First-principles data

- Cr5Pt3 (Cmmm), Al substituting for Pt (next to 8 Cr and 4 Pt), 1 in 12: DFT (PBEsol) (remark: doubtful: the cells may be in different spin or electronic states, so their differences needn't come from the stated change) lattice constant a 7.437 Å, lattice constant b 7.663 Å, lattice constant c 3.715 Å, mean distance from the doped site to its 12 nearest neighbours 2.694 Å, change in volume per atom -0.459 %
- palladium molybdenum phosphide PdMoP$_2$ (P6$_3$/mmc), neutral P$_{\mathrm{i}}$, vs. pure elements, 32 atoms/cell: MS0 (remark: doubtful: it includes the strain energy of another functional's geometry) formation energy 2.73 eV
- Sc$_2$SbTe (R$\bar{3}$m), neutral Vac$_{\mathrm{Sc}}$, supercell size: 28 atoms: DFT (PBEsol) density of states within about 0.4 eV of the Fermi level 0.402 states/eV per atom
- Pt-Ag-Zn compound Pt$_4$AgZn$_5$ (P4/mmm), (101) surface, 8.4 Å thick film: PET-OMAD-S (machine-learned potential) surface energy 1.74 J/m2
- scandium silver gallium sulfide ScAg$_2$GaS$_4$ (I$\bar{4}$), neutral Vac$_{\mathrm{Sc}}$, vs. pure elements, 32 atoms/cell: PET-MAD-S 1.6+D3(BJ) (machine-learned potential) formation energy 7.58 eV
- hafnium niobium titanium carbide HfNbTi$_3$C$_5$ (I4mm), (110) surface, 4.4 Å thick film: r2SCAN+D3(BJ)-ATM+SOC (remark: doubtful: it includes the strain energy of another functional's geometry) surface energy 2.09 J/m2
- Ta-Nb compound TaNb (R$\bar{3}$m): HISS longitudinal speed of sound in a polycrystal 4.936 km/s, transverse speed of sound in a polycrystal 2.379 km/s, elastic Debye temperature 301.9 K [experimental value: Nb0.5Ta0.5 (alloy, Im-3m): Debye temperature 261 K]
- delafossite AlCuO$_2$(11$\bar{2}$0) surface (R$\bar{3}$m), 5.7 Å thick film: hybrid DFT (HSE06) mean distance to the nearest neighbour 1.803 Å, distance between the film's outermost nuclei 4.477 Å, shortest distance between two atoms 1.756 Å